DFT results

| Crystal | Case | Theory | Remark | Common logarithm of the rate constant of the back reaction in s⁻¹ per site, at 300 °C and unit coverages |
|---|---|---|---|---|
| reaction Mo(PhEt)2* + O* → Mo(cyclo[C(CHCH3)CHCHCHCHCH])(PhEt)* + OH* on Mo(110) | PhEt: ethylbenzene | harmonic transition-state theory on r²SCAN+rVV10//rev-vdW-DF2 | the same calculation in rev-vdW-DF2 missed its lab check on barriers; an adsorbate's ring lies on the surface, and has nearly left its metal | -22.2 |
| reaction Rh(hfac)(CO)* → Rh(hfac)* + CO* on Rh(100) | hfac: hexafluoroacetylacetonate | harmonic transition-state theory on optB88-vdW//rev-vdW-DF2 | the same calculation in rev-vdW-DF2 missed its lab check on barriers; a bond is so stretched that an adsorbate may be little more than its pieces | 10.9 |